Computed values

Calculations on SiC [Amm2, orthorhombic] with DFT (LDA) yield a lowest ω_opt(Γ) (< 0 if imaginary) of 113.6 cm^-1.
With N12-SX, we obtain for RbScMgBr6 [P312, trigonal] a calculated electronic band gap of 4.71 eV.
Calculations on MgZnGeS4 [I-4] (+1.2% uniaxial strain along [110]) with r2SCAN+SOC yield a volume per atom of 21.9 Å^3/atom.
Calculations on Sn2PbSi [C2] with DFT (LDA) yield a lowest ω_opt(Γ) (< 0 if imaginary) of 38.63 cm^-1.